At the r2SCAN level, an O atom (bonded to 3 In and 1 Zn; 3.04 Å from the defect) at an O vacancy with one H 2.4 Å away (charge -1; as H on metal; the missing O was bonded to 2 In, 1 Ga and 1 Zn; the metals nearest to the vacant site are In at 1.5 Å, In at 1.8 Å, Zn at 2.6 Å, Ga at 2.9 Å and Zn at 3.7 Å) in amorphous phase of In-Ga-Zn-O with 5:1:3 cation stoichiometry (remark: not checked against measurements; a learned potential made the glass; it may ionize in a larger cell; metals trap two of the electrons, and in HSE06 such forms are almost never as stable as charge +1; without the cell's charged background, about 0.2 eV higher per unit of positive charge; with the core hole its sign may differ) shows an O 1s XPS binding energy shift (initial-state approximation) referenced to the mean of all O sites in the defect-free film of -0.14 eV and an initial-state O 1s core-level shift (CLS) from the same atom's binding energy in the pristine structure of -0.23 eV. According to harmonic transition-state theory on r2SCAN+rVV10//rev-vdW-DF2, the surface step SiH3CH3* → CH3* + SiH3* on Si-terminated C54-TiSi2(111) with a preadsorbed Ti coverage of 17.6 nm⁻² (surface cell area 1.36 nm²) (remark: the same calculation in rev-vdW-DF2 missed its lab check on clean surfaces' barriers; the program warned about an electronic state; an adsorbed state may be short-lived; the barrier may be far too high, as the path may not begin at the reactant's lowest pose; the path may rise further; only an estimate, as no saddle converged; further bonds break past the saddle) has a lg(k_rev/s⁻¹) at 300 °C, site-normalised, unit coverages of -7.1. According to RPBE//rev-vdW-DF2, MoF6 adsorbed on Si-terminated tetragonal MoSi2(112) precovered with 6.5 Cl per nm² (1.24 nm² cell) (remark: the same calculation in rev-vdW-DF2 missed its lab check on clean surfaces; the surface itself rearranges; the layer rearranges into a higher form than its reference, and a lower one may exist; may include a further rebuilding of the surface) has an adsorption energy (negative values indicate binding) of 0.16 eV. At the r2SCAN with HSE06 band edges level, K on Al's site in GaAl7N8 (Cm) (an ordered alloy, on the 2a site with 4 N neighbours at a mean 1.90 Å, in the growth that favours it most, with chemical potentials relative to the elements of -0.18 eV for K and -2.23 eV for Al) (remark: a lower state may be missing; not converged with the cell's size; not checked against measurements) shows a defect formation energy of the -2 charge state for EF at the valence band edge of 11.48 eV and a midgap formation energy of 6.25 eV.